[DFT-PBEsol] B3Al4As6Sb (Imm2): density of electronic states g(E) within roughly 0.4 eV on either side of the Fermi level = 0.082 states/eV per atom
[DFT (LDA)] Li6PO5I (F-43m): CBM effective mass = 0.54 m_e
[PBEsol+SOC] Ag2MnI6 (Fm-3m): magnetization M = 0.36 μB/atom
[HSE06+D3] CO2 (carbon dioxide) (P42/mnm): calculated energy band gap = 8.32 eV
[DFT-HSE06] Sr2CaRuO6 (I4/m), -2.4% biaxial strain in the (001) plane, other dimensions held: maximum spin magnetic moment on a single atom = 1.168 Bohr magnetons, strain energy per atom = 14.18 meV atom⁻¹, average of the two in-plane principal stresses (tension taken as positive) = -7.447 GPa
[DFT-PBEsol] Li2MgI4 (Cmmm): lattice parameter a = 8.404 angstrom, length of lattice vector b = 11.84 angstrom, lattice parameter c = 4.157 angstrom, calculated density = 4.384 g/cm3, mean nearest-neighbour distance = 2.924 angstrom
[DFT-PBEsol] ordered Ba0.5Ca0.5AgAs (P-3m1) (remark: without LO-TO splitting): highest Γ-point phonon frequency = 197 cm⁻¹
[DFT-PBEsol] CrB-type vanadium monoboride: density of electronic states g(E) within roughly 0.2 eV on either side of the Fermi level = 0.304 states/eV per atom, Fermi-surface average of v_F = 4.055 10⁵ m/s